Relaxed structures from a DFT study of N2O adsorbed on Mo(110) precovered with 2.9 (CH3)3CN per nm²

They can include metastable forms and reference structures, such as a clean host or a free molecule. Learned potentials proposed many of the starting structures, and made any amorphous part.

A slab (C20H45Mo100N7O), relaxed in rev-vdW-DF2 with the first 50 atoms held:
173
Lattice="13.6343 0 0 -4.5448 12.8545 0 0 0 27.5" pbc="T T F"
Mo 0 0 6
Mo 2.727 0 6
Mo 5.454 0 6
Mo 8.181 0 6
Mo 10.907 0 6
Mo -0.909 2.571 6
Mo 1.818 2.571 6
Mo 4.545 2.571 6
Mo 7.272 2.571 6
Mo 9.998 2.571 6
Mo -1.818 5.142 6
Mo 0.909 5.142 6
Mo 3.636 5.142 6
Mo 6.363 5.142 6
Mo 9.089 5.142 6
Mo -2.727 7.713 6
Mo 0 7.713 6
Mo 2.727 7.713 6
Mo 5.454 7.713 6
Mo 8.181 7.713 6
Mo -3.636 10.284 6
Mo -0.909 10.284 6
Mo 1.818 10.284 6
Mo 4.545 10.284 6
Mo 7.272 10.284 6
Mo 0.909 1.286 8.226
Mo 3.636 1.286 8.226
Mo 6.363 1.286 8.226
Mo 9.089 1.286 8.226
Mo 11.816 1.286 8.226
Mo 0 3.856 8.226
Mo 2.727 3.856 8.226
Mo 5.454 3.856 8.226
Mo 8.181 3.856 8.226
Mo 10.907 3.856 8.226
Mo -0.909 6.427 8.226
Mo 1.818 6.427 8.226
Mo 4.545 6.427 8.226
Mo 7.272 6.427 8.226
Mo 9.999 6.427 8.226
Mo -1.818 8.998 8.226
Mo 0.909 8.998 8.226
Mo 3.636 8.998 8.226
Mo 6.363 8.998 8.226
Mo 9.089 8.998 8.226
Mo -2.727 11.569 8.226
Mo 0 11.569 8.226
Mo 2.727 11.569 8.226
Mo 5.454 11.569 8.226
Mo 8.181 11.569 8.226
Mo 5.474 0.035 10.421
Mo -0.883 2.553 10.405
Mo 6.359 5.15 10.395
Mo 9.082 5.135 10.448
Mo 10.877 7.706 10.418
Mo -3.609 10.288 10.444
Mo -0.907 10.29 10.441
Mo 4.552 10.274 10.392
Mo -1.815 12.842 10.439
Mo 1.826 2.547 10.459
Mo 4.541 2.57 10.48
Mo 7.274 2.583 10.452
Mo 10.019 2.556 10.463
Mo -1.809 5.132 10.457
Mo 0.911 5.117 10.471
Mo 3.627 5.152 10.495
Mo -0.011 7.71 10.502
Mo 2.714 7.706 10.482
Mo 5.449 7.718 10.462
Mo 8.173 7.721 10.461
Mo 1.83 10.267 10.493
Mo 7.28 10.282 10.486
Mo -4.53 12.847 10.478
Mo 3.654 12.847 10.46
Mo 6.368 12.849 10.472
Mo 6.426 1.245 12.635
Mo 0.971 1.302 12.577
Mo 9.089 1.288 12.645
Mo 11.861 1.309 12.642
Mo 5.592 3.84 12.641
Mo 10.904 3.819 12.563
Mo 0.029 3.851 12.631
Mo 8.217 3.857 12.572
Mo 4.608 6.333 12.644
Mo -1.005 6.442 12.635
Mo 7.245 6.402 12.632
Mo 10.044 6.373 12.568
Mo -1.928 8.947 12.639
Mo 6.314 9.023 12.641
Mo -2.674 11.547 12.633
Mo 5.49 11.546 12.638
Mo 8.275 11.524 12.579
Mo 0.04 11.65 12.596
Mo 2.727 11.579 12.568
Mo 3.689 1.33 12.678
Mo 2.781 3.875 12.663
Mo 3.657 8.996 12.723
Mo 9.055 8.956 12.669
Mo 0.762 9.076 12.701
Mo 1.738 6.489 12.83
N 10.478 0.342 13.912
O 3.205 5.455 13.866
N 7.666 7.997 13.942
N -0.916 10.305 13.88
N 5.115 2.26 13.962
N 0.205 5.43 13.982
N 2.065 8.142 14.004
N 3.088 8.669 14.605
H -0.231 3.054 15.315
H 5.853 4.513 15.337
H -2.888 11.433 15.348
H 7.862 11.988 15.336
C 10.541 0.266 15.403
C 5.236 2.42 15.448
H 7.214 3.358 15.411
H 11.608 4.661 15.414
H 9.662 6.984 15.433
C 7.676 7.879 15.433
C -0.987 10.363 15.385
H 5.4 11.012 15.44
H -1.464 12.5 15.45
H 1.477 3.522 15.495
C 0.086 5.208 15.465
H 8.334 5.794 15.464
H 5.904 6.603 15.485
H -2.606 8.907 15.486
H 0.987 11.301 15.468
H 6.721 0.831 15.572
H 12.629 0.884 15.564
H -1.751 6.404 15.586
H -0.97 8.219 15.626
H 9.07 9.551 15.642
H 4.049 12.155 15.612
H 9.01 1.795 15.677
H 10.674 2.429 15.666
H 3.52 3.723 15.677
H 5.545 8.332 15.658
C 11.992 0.027 15.837
H 3.126 1.979 15.758
C 6.198 3.566 15.786
C 0.456 3.761 15.814
C 8.659 6.776 15.846
H 0.997 9.573 15.833
H 7.355 9.987 15.812
C -1.878 11.541 15.793
H 5.053 0.313 15.917
C -1.376 5.417 15.887
C 6.264 7.544 15.931
C -1.603 9.068 15.911
C 5.099 11.973 15.892
C 10.044 1.589 16
C 3.865 2.744 16.042
H 2.061 5.985 15.974
H 0.777 7.208 16.021
C 8.101 9.217 16.046
C 0.424 10.5 15.968
C 5.774 1.126 16.055
C 1.009 6.158 16.238
H 0.382 3.6 16.902
H 6.25 3.711 16.878
H 8.744 6.715 16.943
H -2 11.577 16.888
H 7.515 12.726 16.926
H -1.472 5.323 16.981
H 6.262 7.431 17.027
H -1.686 9.089 17.01
H 0.376 10.721 17.047
H 5.156 11.872 16.987
H 5.955 1.253 17.135
H 10.064 1.545 17.101
H 3.918 2.789 17.142
H 8.187 9.133 17.141
H 0.884 5.994 17.32

A slab (C20H45Mo100N7O), relaxed in rev-vdW-DF2 with the first 50 atoms held:
173
Lattice="13.6343 0 0 -4.5448 12.8545 0 0 0 27.5" pbc="T T F"
Mo 0 0 6
Mo 2.727 0 6
Mo 5.454 0 6
Mo 8.181 0 6
Mo 10.907 0 6
Mo -0.909 2.571 6
Mo 1.818 2.571 6
Mo 4.545 2.571 6
Mo 7.272 2.571 6
Mo 9.998 2.571 6
Mo -1.818 5.142 6
Mo 0.909 5.142 6
Mo 3.636 5.142 6
Mo 6.363 5.142 6
Mo 9.089 5.142 6
Mo -2.727 7.713 6
Mo 0 7.713 6
Mo 2.727 7.713 6
Mo 5.454 7.713 6
Mo 8.181 7.713 6
Mo -3.636 10.284 6
Mo -0.909 10.284 6
Mo 1.818 10.284 6
Mo 4.545 10.284 6
Mo 7.272 10.284 6
Mo 0.909 1.286 8.226
Mo 3.636 1.286 8.226
Mo 6.363 1.286 8.226
Mo 9.089 1.286 8.226
Mo 11.816 1.286 8.226
Mo 0 3.856 8.226
Mo 2.727 3.856 8.226
Mo 5.454 3.856 8.226
Mo 8.181 3.856 8.226
Mo 10.907 3.856 8.226
Mo -0.909 6.427 8.226
Mo 1.818 6.427 8.226
Mo 4.545 6.427 8.226
Mo 7.272 6.427 8.226
Mo 9.999 6.427 8.226
Mo -1.818 8.998 8.226
Mo 0.909 8.998 8.226
Mo 3.636 8.998 8.226
Mo 6.363 8.998 8.226
Mo 9.089 8.998 8.226
Mo -2.727 11.569 8.226
Mo 0 11.569 8.226
Mo 2.727 11.569 8.226
Mo 5.454 11.569 8.226
Mo 8.181 11.569 8.226
Mo 5.474 0.034 10.422
Mo -0.882 2.554 10.404
Mo 6.359 5.149 10.394
Mo 9.081 5.134 10.448
Mo 10.877 7.705 10.418
Mo -3.609 10.288 10.444
Mo -0.909 10.29 10.441
Mo 4.551 10.272 10.392
Mo -1.814 12.843 10.441
Mo 1.826 2.547 10.46
Mo 4.541 2.569 10.48
Mo 7.275 2.582 10.451
Mo 10.02 2.556 10.463
Mo -1.809 5.131 10.457
Mo 0.912 5.118 10.471
Mo 3.627 5.152 10.495
Mo -0.013 7.71 10.501
Mo 2.714 7.707 10.482
Mo 5.448 7.717 10.461
Mo 8.172 7.721 10.461
Mo 1.828 10.267 10.493
Mo 7.28 10.281 10.486
Mo -4.53 12.847 10.478
Mo 3.655 12.845 10.459
Mo 6.368 12.848 10.471
Mo 6.433 1.24 12.632
Mo 0.971 1.303 12.579
Mo 9.094 1.285 12.646
Mo 11.865 1.31 12.641
Mo 5.59 3.835 12.64
Mo 10.905 3.818 12.564
Mo 0.03 3.853 12.632
Mo 8.217 3.854 12.573
Mo 4.606 6.33 12.644
Mo -1.006 6.441 12.636
Mo 7.243 6.397 12.63
Mo 10.043 6.37 12.569
Mo -1.933 8.941 12.639
Mo 6.311 9.019 12.641
Mo -2.67 11.545 12.633
Mo 5.49 11.544 12.635
Mo 8.275 11.523 12.581
Mo 2.727 11.576 12.57
Mo 0.042 11.65 12.599
Mo 3.694 1.335 12.681
Mo 2.779 3.875 12.665
Mo 3.656 8.996 12.722
Mo 9.048 8.951 12.669
Mo 0.756 9.077 12.697
Mo 1.738 6.493 12.831
N 10.486 0.335 13.91
O 3.202 5.455 13.868
N 7.66 7.991 13.943
N -0.962 10.331 13.876
N 5.14 2.251 13.966
N 0.207 5.434 13.983
N 2.062 8.149 14.001
N 3.077 8.687 14.605
H -0.112 3.047 15.33
H 7.855 11.928 15.298
C 10.56 0.246 15.399
H 7.304 3.236 15.387
H 6.002 4.456 15.356
H 11.641 4.595 15.401
H 5.937 6.51 15.44
H 9.679 7.034 15.434
C 7.66 7.853 15.433
C -1.041 10.371 15.381
H 5.363 11.007 15.42
H -2.918 11.483 15.357
C 5.285 2.395 15.452
H 1.569 3.606 15.505
C 0.098 5.216 15.467
H 8.397 5.795 15.451
H -2.71 8.975 15.463
H 0.955 11.259 15.498
H -1.474 12.519 15.461
H 6.699 0.743 15.564
H 12.663 0.817 15.55
H -1.778 6.345 15.6
H -1.102 8.22 15.586
H 4.048 12.184 15.623
H 9.068 1.804 15.706
H 10.745 2.402 15.675
H 3.631 3.776 15.697
H 5.513 8.22 15.661
H 8.973 9.585 15.677
H 3.163 2.051 15.788
C 6.308 3.489 15.787
C 0.537 3.791 15.823
C 8.683 6.785 15.841
H 0.919 9.522 15.817
H 7.239 9.937 15.841
C -1.904 11.566 15.8
C 7.466 12.824 15.816
H 5.01 0.293 15.897
C -1.371 5.366 15.888
C 6.259 7.451 15.915
C -1.7 9.089 15.887
C 5.095 11.971 15.887
C 5.763 1.073 16.047
C 10.101 1.575 16.012
H 2.036 6.085 15.978
H 0.694 7.249 16.011
C 0.369 10.46 15.974
C 3.938 2.784 16.062
C 8.019 9.2 16.069
C 0.975 6.213 16.236
H 0.474 3.634 16.913
H 6.389 3.613 16.879
H 8.768 6.718 16.938
H -2.022 11.598 16.895
H 7.54 12.648 16.902
H -1.466 5.253 16.98
H 6.257 7.306 17.008
H -1.781 9.095 16.987
H 5.164 11.855 16.981
H 5.945 1.179 17.129
H 10.136 1.522 17.112
H 0.321 10.653 17.058
H 4.006 2.828 17.161
H 8.1 9.102 17.163
H 0.853 6.05 17.318

A slab (C20H45Mo100N7O), relaxed in rev-vdW-DF2 with the first 50 atoms held:
173
Lattice="13.6343 0 0 -4.5448 12.8545 0 0 0 27.5" pbc="T T F"
Mo 0 0 6
Mo 2.727 0 6
Mo 5.454 0 6
Mo 8.181 0 6
Mo 10.907 0 6
Mo -0.909 2.571 6
Mo 1.818 2.571 6
Mo 4.545 2.571 6
Mo 7.272 2.571 6
Mo 9.998 2.571 6
Mo -1.818 5.142 6
Mo 0.909 5.142 6
Mo 3.636 5.142 6
Mo 6.363 5.142 6
Mo 9.089 5.142 6
Mo -2.727 7.713 6
Mo 0 7.713 6
Mo 2.727 7.713 6
Mo 5.454 7.713 6
Mo 8.181 7.713 6
Mo -3.636 10.284 6
Mo -0.909 10.284 6
Mo 1.818 10.284 6
Mo 4.545 10.284 6
Mo 7.272 10.284 6
Mo 0.909 1.286 8.226
Mo 3.636 1.286 8.226
Mo 6.363 1.286 8.226
Mo 9.089 1.286 8.226
Mo 11.816 1.286 8.226
Mo 0 3.856 8.226
Mo 2.727 3.856 8.226
Mo 5.454 3.856 8.226
Mo 8.181 3.856 8.226
Mo 10.907 3.856 8.226
Mo -0.909 6.427 8.226
Mo 1.818 6.427 8.226
Mo 4.545 6.427 8.226
Mo 7.272 6.427 8.226
Mo 9.999 6.427 8.226
Mo -1.818 8.998 8.226
Mo 0.909 8.998 8.226
Mo 3.636 8.998 8.226
Mo 6.363 8.998 8.226
Mo 9.089 8.998 8.226
Mo -2.727 11.569 8.226
Mo 0 11.569 8.226
Mo 2.727 11.569 8.226
Mo 5.454 11.569 8.226
Mo 8.181 11.569 8.226
Mo 10.913 0.019 10.438
Mo -0.913 2.585 10.45
Mo 4.546 2.576 10.449
Mo -1.801 5.131 10.39
Mo 6.343 5.136 10.437
Mo -3.627 10.281 10.395
Mo 3.647 12.829 10.45
Mo 2.72 0.004 10.476
Mo 5.454 0.009 10.466
Mo 1.814 2.557 10.452
Mo 7.285 2.554 10.458
Mo 9.992 2.568 10.464
Mo 0.906 5.125 10.471
Mo 3.633 5.14 10.475
Mo 9.094 5.139 10.473
Mo -2.721 7.702 10.474
Mo 0.007 7.713 10.475
Mo 2.724 7.706 10.453
Mo 5.451 7.733 10.462
Mo 8.16 7.718 10.455
Mo -0.899 10.279 10.483
Mo 1.842 10.281 10.453
Mo 4.55 10.285 10.473
Mo 7.276 10.296 10.483
Mo 9.087 12.849 10.461
Mo 11.873 1.248 12.582
Mo 0.874 1.33 12.627
Mo 6.342 1.267 12.576
Mo 5.505 3.804 12.606
Mo 0.016 3.867 12.595
Mo 8.143 3.855 12.626
Mo 10.934 3.86 12.634
Mo 1.81 6.45 12.581
Mo 4.516 6.414 12.644
Mo 7.279 6.391 12.604
Mo 10.083 6.375 12.606
Mo 9.134 9.033 12.598
Mo -1.832 9.055 12.633
Mo 0.089 11.507 12.591
Mo -2.728 11.56 12.624
Mo 2.724 11.575 12.637
Mo 8.159 11.589 12.572
Mo 3.619 1.248 12.675
Mo 9.12 1.294 12.655
Mo 2.756 3.861 12.668
Mo -0.931 6.395 12.655
Mo 0.896 8.978 12.701
Mo 3.638 8.981 12.68
Mo 6.379 8.961 12.695
Mo 5.463 11.595 12.666
N 8.681 7.36 13.82
N 2.161 0.326 13.934
N 9.55 2.945 13.93
N 4.202 4.757 13.936
N 4.138 10.594 13.95
N -0.523 7.99 13.95
N 7.62 8.236 14.267
H 5.104 6.899 15.289
H -3.352 11.031 15.311
C 2.038 0.202 15.419
C 9.657 3.004 15.422
C 4.325 4.868 15.421
H 10.118 5.142 15.448
H 6.364 5.644 15.403
H -1.352 5.817 15.419
C -0.649 7.88 15.442
C 4.183 10.692 15.446
H 9.069 12.33 15.421
H 2.856 12.433 15.412
H 5.563 12.392 15.36
H 11.296 1.559 15.458
H 11.829 3.261 15.478
H 10.793 7.837 15.468
O 7.501 8.46 15.498
H -2.125 9.472 15.522
H 0.569 1.793 15.637
H 5.799 3.291 15.596
H 8.389 4.771 15.604
H 0.413 5.974 15.58
H 2.666 6.247 15.587
H 3.413 8.664 15.639
H 6.351 10.814 15.649
H -0.843 11.668 15.551
H 8.806 1.036 15.75
H 7.604 2.342 15.703
H 2.248 2.358 15.71
H 4.13 2.711 15.72
H 2.03 10.882 15.663
H 4.177 0.516 15.754
H 2.193 4.535 15.75
C 5.365 5.94 15.762
H 1.446 8.338 15.776
H 0.364 9.756 15.819
C -3.572 12.006 15.775
C 11.063 2.564 15.856
C 9.398 4.44 15.896
C -0.547 6.415 15.879
C -2.011 8.435 15.872
H 5.18 8.82 15.89
C 5.463 11.424 15.878
C 2.934 11.453 15.91
C 1.579 1.542 16.006
C 8.615 2.074 16.044
C 4.802 3.532 15.997
C 2.97 5.272 16.006
C -1.149 12.633 15.993
C 0.459 8.697 16.102
C 4.206 9.295 16.068
H 5.425 6.104 16.85
H -3.623 11.862 16.866
H 11.137 2.524 16.955
H 9.48 4.503 16.993
H -0.646 6.337 16.974
H -2.091 8.438 16.971
H 2.961 11.617 16.999
H 5.449 11.616 16.964
H 1.545 1.49 17.107
H 8.646 2.133 17.144
H 4.869 3.586 17.095
H 3.023 5.368 17.102
H -1.2 12.512 17.087
H 0.404 8.623 17.199
H 4.051 9.357 17.158

A slab (C20H45Mo100N7O), relaxed in rev-vdW-DF2 with the first 50 atoms held:
173
Lattice="13.6343 0 0 -4.5448 12.8545 0 0 0 27.5" pbc="T T F"
Mo 0 0 6
Mo 2.727 0 6
Mo 5.454 0 6
Mo 8.181 0 6
Mo 10.907 0 6
Mo -0.909 2.571 6
Mo 1.818 2.571 6
Mo 4.545 2.571 6
Mo 7.272 2.571 6
Mo 9.998 2.571 6
Mo -1.818 5.142 6
Mo 0.909 5.142 6
Mo 3.636 5.142 6
Mo 6.363 5.142 6
Mo 9.089 5.142 6
Mo -2.727 7.713 6
Mo 0 7.713 6
Mo 2.727 7.713 6
Mo 5.454 7.713 6
Mo 8.181 7.713 6
Mo -3.636 10.284 6
Mo -0.909 10.284 6
Mo 1.818 10.284 6
Mo 4.545 10.284 6
Mo 7.272 10.284 6
Mo 0.909 1.286 8.226
Mo 3.636 1.286 8.226
Mo 6.363 1.286 8.226
Mo 9.089 1.286 8.226
Mo 11.816 1.286 8.226
Mo 0 3.856 8.226
Mo 2.727 3.856 8.226
Mo 5.454 3.856 8.226
Mo 8.181 3.856 8.226
Mo 10.907 3.856 8.226
Mo -0.909 6.427 8.226
Mo 1.818 6.427 8.226
Mo 4.545 6.427 8.226
Mo 7.272 6.427 8.226
Mo 9.999 6.427 8.226
Mo -1.818 8.998 8.226
Mo 0.909 8.998 8.226
Mo 3.636 8.998 8.226
Mo 6.363 8.998 8.226
Mo 9.089 8.998 8.226
Mo -2.727 11.569 8.226
Mo 0 11.569 8.226
Mo 2.727 11.569 8.226
Mo 5.454 11.569 8.226
Mo 8.181 11.569 8.226
Mo 5.442 0.004 10.39
Mo -0.902 2.579 10.434
Mo 1.805 2.561 10.438
Mo 4.522 2.563 10.444
Mo 0.937 5.17 10.417
Mo 8.206 7.707 10.433
Mo 10.903 7.7 10.384
Mo 7.269 10.292 10.45
Mo 6.347 12.848 10.389
Mo 2.716 0.007 10.474
Mo 8.176 0.006 10.476
Mo 13.622 0.007 10.466
Mo 7.254 2.568 10.464
Mo 9.989 2.566 10.519
Mo 3.645 5.149 10.486
Mo 6.379 5.136 10.488
Mo 9.09 5.128 10.486
Mo 11.795 5.147 10.492
Mo -0.015 7.728 10.457
Mo 2.727 7.717 10.456
Mo 5.466 7.723 10.457
Mo -3.627 10.284 10.466
Mo -0.924 10.294 10.471
Mo 1.816 10.282 10.482
Mo 4.548 10.277 10.474
Mo 11.771 1.146 12.624
Mo 6.353 1.312 12.612
Mo 0.868 1.351 12.627
Mo 3.64 1.358 12.562
Mo 0.073 3.95 12.576
Mo 5.48 3.885 12.638
Mo -0.915 6.465 12.575
Mo 1.76 6.499 12.627
Mo 7.226 6.466 12.63
Mo -1.84 9.011 12.613
Mo 0.974 8.985 12.615
Mo 6.406 8.958 12.612
Mo 9.089 8.981 12.558
Mo 8.192 11.539 12.574
Mo -2.764 11.619 12.649
Mo -0.005 11.616 12.634
Mo 2.615 11.602 12.58
Mo 5.462 11.563 12.647
Mo 9.117 1.189 12.667
Mo 11.044 3.722 12.697
Mo 2.766 3.913 12.666
Mo 10.003 6.431 12.739
Mo 4.458 6.509 12.677
Mo 3.674 9.058 12.714
Mo 8.276 3.81 12.87
N -0.815 2.518 13.818
O 6.783 4.895 13.841
N -1.383 10.619 13.904
N 7.71 2.035 14.012
N 9.732 4.649 14.032
N 3.029 5.512 13.969
N 5.133 9.964 13.974
N 9.975 5.777 14.628
H 4.678 7.13 15.149
H 5.959 0.209 15.242
H 1.427 1.948 15.21
H 5.357 2.665 15.151
H 0.302 4.496 15.171
C -0.681 2.558 15.316
H 0.219 8.926 15.257
H 3.123 12.573 15.339
H -2.295 8.524 15.445
C -1.298 10.478 15.39
H 6.804 11.688 15.373
H 0.259 0.618 15.487
C 7.354 1.876 15.47
H 5.321 5.511 15.532
C 3.141 5.644 15.457
H 2.153 7.585 15.466
H 7.426 9.434 15.462
C 5.345 10.076 15.457
H 0.883 10.579 15.459
H 5.12 12.257 15.461
H 11.475 1.003 15.616
H 10.848 2.671 15.633
H -1.423 4.588 15.592
H 6.29 8.08 15.602
H -3.397 9.917 15.608
C 6.922 0.425 15.734
C 0.492 1.667 15.731
H 3.691 3.556 15.71
H -0.728 12.57 15.666
C -0.498 4.012 15.756
H 1.049 6.232 15.762
C 4.52 6.223 15.764
C 0.071 9.9 15.764
C 5.818 11.488 15.824
H -2.475 12.26 15.793
C 11.679 2.033 15.945
C 6.193 2.788 15.864
H 6.499 3.841 15.869
C 6.466 9.119 15.903
C -2.403 9.531 15.885
H 3.25 10.489 15.869
C 2.06 6.609 15.965
H 3.677 8.773 15.975
C -1.481 11.857 16.037
H 1.988 3.893 16.064
C 3.003 4.287 16.149
H 8.925 3.21 16.154
C 4.032 9.785 16.188
H 9.33 1.466 16.259
C 8.534 2.207 16.375
H 6.809 0.248 16.816
H 0.679 1.735 16.816
H -0.232 4.074 16.824
H 4.608 6.525 16.82
H 5.828 2.517 16.867
H 0.147 9.725 16.85
H 5.91 11.586 16.919
H 11.743 2.048 17.046
H 6.568 9.149 17
H -2.357 9.431 16.982
H 2.163 6.758 17.052
H -1.392 11.784 17.133
H 3.243 4.388 17.221
H 4.165 9.883 17.278
H 8.207 2.191 17.427

A slab (C20H45Mo100N7O), relaxed in rev-vdW-DF2 with the first 50 atoms held:
173
Lattice="13.6343 0 0 -4.5448 12.8545 0 0 0 27.5" pbc="T T F"
Mo 0 0 6
Mo 2.727 0 6
Mo 5.454 0 6
Mo 8.181 0 6
Mo 10.907 0 6
Mo -0.909 2.571 6
Mo 1.818 2.571 6
Mo 4.545 2.571 6
Mo 7.272 2.571 6
Mo 9.998 2.571 6
Mo -1.818 5.142 6
Mo 0.909 5.142 6
Mo 3.636 5.142 6
Mo 6.363 5.142 6
Mo 9.089 5.142 6
Mo -2.727 7.713 6
Mo 0 7.713 6
Mo 2.727 7.713 6
Mo 5.454 7.713 6
Mo 8.181 7.713 6
Mo -3.636 10.284 6
Mo -0.909 10.284 6
Mo 1.818 10.284 6
Mo 4.545 10.284 6
Mo 7.272 10.284 6
Mo 0.909 1.286 8.226
Mo 3.636 1.286 8.226
Mo 6.363 1.286 8.226
Mo 9.089 1.286 8.226
Mo 11.816 1.286 8.226
Mo 0 3.856 8.226
Mo 2.727 3.856 8.226
Mo 5.454 3.856 8.226
Mo 8.181 3.856 8.226
Mo 10.907 3.856 8.226
Mo -0.909 6.427 8.226
Mo 1.818 6.427 8.226
Mo 4.545 6.427 8.226
Mo 7.272 6.427 8.226
Mo 9.999 6.427 8.226
Mo -1.818 8.998 8.226
Mo 0.909 8.998 8.226
Mo 3.636 8.998 8.226
Mo 6.363 8.998 8.226
Mo 9.089 8.998 8.226
Mo -2.727 11.569 8.226
Mo 0 11.569 8.226
Mo 2.727 11.569 8.226
Mo 5.454 11.569 8.226
Mo 8.181 11.569 8.226
Mo 1.821 2.572 10.396
Mo 10.011 2.574 10.427
Mo 11.809 5.124 10.418
Mo 5.468 7.716 10.448
Mo -3.63 10.295 10.441
Mo 1.833 10.276 10.395
Mo 7.28 10.265 10.446
Mo 2.728 0.011 10.457
Mo 8.184 0.01 10.467
Mo -0.899 2.563 10.462
Mo 4.537 2.573 10.463
Mo 7.281 2.564 10.465
Mo 0.903 5.133 10.477
Mo 3.639 5.148 10.48
Mo 6.349 5.125 10.451
Mo 9.076 5.142 10.464
Mo -2.722 7.713 10.478
Mo -0.002 7.706 10.468
Mo 2.74 7.718 10.477
Mo 8.177 7.715 10.475
Mo -0.899 10.281 10.462
Mo 4.543 10.284 10.46
Mo 0.922 12.847 10.463
Mo 6.364 12.85 10.488
Mo 9.083 12.852 10.47
Mo 0.933 1.308 12.623
Mo 3.625 1.27 12.577
Mo 6.337 1.295 12.65
Mo 2.723 3.804 12.646
Mo 5.505 3.844 12.643
Mo 10.921 3.841 12.569
Mo 0.007 3.873 12.578
Mo 8.189 3.874 12.579
Mo 1.81 6.43 12.607
Mo 10.088 6.371 12.579
Mo 0.934 9.025 12.635
Mo 3.634 8.972 12.592
Mo 6.344 9.011 12.632
Mo -2.671 11.51 12.582
Mo 2.712 11.533 12.628
Mo 5.522 11.511 12.584
Mo 0.015 11.563 12.57
Mo 9.096 1.264 12.661
Mo 11.769 1.317 12.655
Mo -0.911 6.429 12.668
Mo 4.534 6.4 12.668
Mo 7.287 6.435 12.654
Mo -1.837 9.01 12.65
Mo 9.099 9.019 12.664
Mo 8.22 11.604 12.672
N 7.692 0.279 13.922
N 13.192 0.414 13.94
N 4.086 4.748 13.948
N 7.74 8.047 13.934
N -0.425 8.051 13.939
H 5.069 11.833 15.227
C 7.783 0.152 15.408
H 1.894 0.508 15.439
C 13.341 0.468 15.428
H 0.366 2.55 15.427
H 2.505 3.063 15.393
C 4.011 4.632 15.441
C -0.369 8.039 15.432
C 7.786 8.05 15.428
H -3.35 11.724 15.424
H 4.936 2.668 15.506
H 7.149 5.956 15.511
H 1.468 6.901 15.46
H 5.607 8.254 15.528
H 1.722 8.665 15.532
H 8.972 9.877 15.527
H 3.598 10.851 15.458
H 9.419 1.591 15.57
H 12.248 2.344 15.648
H 6.103 4.014 15.579
H 1.821 4.7 15.563
H 8.901 6.189 15.633
H -2.244 6.922 15.59
H 9.927 8.377 15.576
H -1.912 9.58 15.615
H -0.25 10.205 15.625
H 1.39 11.873 15.597
H 5.713 0.777 15.729
H 7.8 2.307 15.736
H -0.789 5.907 15.658
H 3.538 6.75 15.66
H 6.492 9.78 15.658
H 7.644 11.493 15.687
C 4.1 11.786 15.758
C -3.475 12.744 15.832
H 11.247 0.137 15.863
C -0.402 1.922 15.907
C 5.11 3.674 15.917
C 2.658 4.05 15.864
H 5.244 6.339 15.923
C 7.927 6.609 15.936
C 1.077 7.842 15.884
C 8.996 8.848 15.919
C 8.411 1.427 15.988
C -1.214 6.876 15.973
C 6.507 8.72 15.951
C -0.89 9.379 15.972
C 1.836 12.799 15.995
C 4.217 6 16.089
C 7.669 12.52 16.08
H 4.31 11.743 16.84
H -3.381 12.689 16.929
H -0.273 1.977 16.999
H 5.119 3.61 17.017
H 2.63 3.915 16.958
H 7.856 6.57 17.036
H 1.148 7.779 16.982
H 9.012 8.894 17.021
H 8.495 1.355 17.084
H -1.252 6.905 17.074
H 6.456 8.663 17.051
H -0.897 9.373 17.074
H 1.887 12.724 17.093
H 4.043 5.947 17.176
H 7.802 12.475 17.173
N -0.303 4.369 18.541
N 0.574 5.07 18.708
O 1.493 5.806 18.882
